Computed values

Within r2SCAN, Zn5HgSe6 in P1 is found to have an onset of strong absorption (10 per μm) of 2.464 eV, a reflectance at 589 nm of 30.51 %, a refractive index at 589 nm of 3.451, an extinction coefficient at 589 nm of 0.227, a refractive index at 193 nm of 1.839 and an extinction coefficient at 193 nm of 2.209.
Within B3LYP, CuSc2AlO5 in P3m1 is found to have an onset of strong absorption (10 per μm) of 5.055 eV, a reflectance at 589 nm of 13.03 %, a refractive index at 589 nm of 2.112, an extinction coefficient at 589 nm of 0.170, a refractive index at 193 nm of 2.370 and an extinction coefficient at 193 nm of 0.461.
MgY2HfO6 in R3 was studied in DD-r2SCANH, where its onset of strong absorption (10 per μm) equals 7.777 eV, its reflectance at 589 nm equals 9.848 %, its refractive index at 589 nm equals 1.915, its extinction coefficient at 589 nm equals 0.000, its refractive index at 193 nm equals 2.214 and its extinction coefficient at 193 nm equals 0.000.
Within PBEsol, MgSnS2 in P4/nmm (remark: doubtful) is found to have an onset of strong absorption (10 per μm) of 1.439 eV and an extinction coefficient at 589 nm of 0.977.
SrCuSF in P4/nmm was studied in MGGAC, where its onset of strong absorption (10 per μm) equals 3.582 eV, its reflectance at 589 nm equals 16.07 %, its refractive index at 589 nm equals 2.338, its extinction coefficient at 589 nm equals 0.000, its refractive index at 193 nm equals 1.974 and its extinction coefficient at 193 nm equals 0.716.
rock-salt tin(II) telluride in Fm-3m was studied in M06-2X, where its onset of strong absorption (10 per μm) equals 2.425 eV, its reflectance at 589 nm equals 49.10 %, its refractive index at 589 nm equals 5.682, its extinction coefficient at 589 nm equals 0.001, its refractive index at 193 nm equals 0.578 and its extinction coefficient at 193 nm equals 3.044. When SnTe (Fm-3m) is measured, the refractive index is 6.5 (rock salt, 300 K).
CaAsO₃ in R-3 was studied in r2SCAN+D3(BJ), where its onset of strong absorption (10 per μm) equals 2.438 eV, its reflectance at 589 nm equals 22.34 %, its refractive index at 589 nm equals 2.792, its extinction coefficient at 589 nm equals 0.002, its refractive index at 193 nm equals 2.377 and its extinction coefficient at 193 nm equals 0.613.
TlRbSn2O3 in R-3m (on the lattice of CsRbSn2O3) was studied in PBEsol, where its onset of strong absorption (10 per μm) equals 1.617 eV, its reflectance at 589 nm equals 30.84 %, its refractive index at 589 nm equals 2.607, its extinction coefficient at 589 nm equals 1.438, its refractive index at 193 nm equals 1.502 and its extinction coefficient at 193 nm equals 1.156.
CdBe₇S₅Se₃ in P3m1 was studied in vdW-DF2, where its onset of strong absorption (10 per μm) equals 4.378 eV, its reflectance at 589 nm equals 19.15 %, its refractive index at 589 nm equals 2.555, its extinction coefficient at 589 nm equals 0.051, its refractive index at 193 nm equals 3.555 and its extinction coefficient at 193 nm equals 2.127.
nitrogen in Immm (at 3 GPa) was studied in r2SCANh, where its onset of strong absorption (10 per μm) equals 9.036 eV, its reflectance at 589 nm equals 3.979 %, its refractive index at 589 nm equals 1.498, its extinction coefficient at 589 nm equals 0.000, its refractive index at 193 nm equals 1.624 and its extinction coefficient at 193 nm equals 0.000. In experiments on N2 (solid) at ambient pressure, the refractive index is 1.22 (4 K).
Within HSE06, HfSiC2 in R3m is found to have an onset of strong absorption (10 per μm) of 2.351 eV, a reflectance at 589 nm of 30.95 %, a refractive index at 589 nm of 3.492, an extinction coefficient at 589 nm of 0.229, a refractive index at 193 nm of 2.333 and an extinction coefficient at 193 nm of 1.776.
Within HSE06+D3, Zr₂PtS₆ in P-31m (+2% biaxial strain in the (0001) plane) is found to have an onset of strong absorption (10 per μm) of 2.405 eV, a reflectance at 589 nm of 30.16 %, a refractive index at 589 nm of 3.436, an extinction coefficient at 589 nm of 0.006, a refractive index at 193 nm of 1.957 and an extinction coefficient at 193 nm of 1.812.
LuAlB₂O₆ in R-3 was studied in TASK, where its onset of strong absorption (10 per μm) equals 8.339 eV, its reflectance at 589 nm equals 6.463 %, its refractive index at 589 nm equals 1.682, its extinction coefficient at 589 nm equals 0.000, its refractive index at 193 nm equals 1.847 and its extinction coefficient at 193 nm equals 0.000.
Within r2SCAN+rVV10, SrPbPI in Pmm2 is found to have an onset of strong absorption (10 per μm) of 1.734 eV, a reflectance at 589 nm of 23.11 %, a refractive index at 589 nm of 2.736, an extinction coefficient at 589 nm of 0.526, a refractive index at 193 nm of 1.351 and an extinction coefficient at 193 nm of 1.306.
Within HSE06, chalcopyrite zinc tin phosphide in I-42d (+1% biaxial strain in the (001) plane) is found to have an onset of strong absorption (10 per μm) of 2.639 eV, a reflectance at 589 nm of 29.59 %, a refractive index at 589 nm of 3.380, an extinction coefficient at 589 nm of 0.139, a refractive index at 193 nm of 1.914 and an extinction coefficient at 193 nm of 2.725.
Within r2SCAN, Cd2BiSbO6 in R-3 (on the lattice of Zn2BiSbO6) is found to have an onset of strong absorption (10 per μm) of 3.498 eV, a reflectance at 589 nm of 15.06 %, a refractive index at 589 nm of 2.268, an extinction coefficient at 589 nm of 0.000, a refractive index at 193 nm of 2.052 and an extinction coefficient at 193 nm of 0.893.